Calculated properties

| formula | system | method | calculated widest band gap in the vicinity of the Fermi level [eV] | calculated energy separation between the highest filled and lowest empty states [eV] |
|---|---|---|---|---|
| Al6Te2SSe3 | sheet | HSEsol | 2.608 | 2.608 |